- TlHgRu2O8 (#12): hybrid DFT (HSE06) calculated E_g (direct) 0.54 eV
- MgBeS2 (#115): hybrid DFT (HSE06) calculated E_g (direct) 4.24 eV, calculated fundamental gap including spin–orbit effects 4.21 eV
- SrPd2P3 (#14): hybrid DFT (HSE06) calculated E_g (direct) 0.73 eV, calculated fundamental gap including spin–orbit effects 0.58 eV
- C8H17NO8 (P-1): hybrid DFT (HSE06) calculated E_g (direct) 6.25 eV, calculated fundamental gap including spin–orbit effects 6.14 eV
- CeVO3 (P21/c): hybrid DFT (HSE06) calculated E_g (direct) 2.71 eV
- K3Ni2PaO6 (#12): hybrid DFT (HSE06) calculated E_g (direct) 4.98 eV, calculated fundamental gap including spin–orbit effects 4.61 eV
- CsCrO3F (Cc): hybrid DFT (HSE06) calculated E_g (direct) 4.44 eV, calculated fundamental gap including spin–orbit effects 4.44 eV
- RaSr4Cl10 (#166): r²SCAN+rVV10 calculated E_g (direct) 5.86 eV, calculated fundamental gap including spin–orbit effects 5.68 eV
- Ba2Nd2Fe4O11 (#65): hybrid DFT (HSE06) (remark: 4f levels left out) calculated E_g (direct) 3.64 eV
- C9H12N4O (#2): hybrid DFT (HSE06) calculated E_g (direct) 4.76 eV, calculated fundamental gap including spin–orbit effects 4.73 eV
- ordered LiBr0.75Cl0.25 (#31): DFT (r2SCAN) calculated E_g (direct) 5.81 eV
- ordered BaSe0.5S0.5 (#141): hybrid DFT (HSE06) calculated E_g (direct) 2.92 eV, calculated fundamental gap including spin–orbit effects 2.82 eV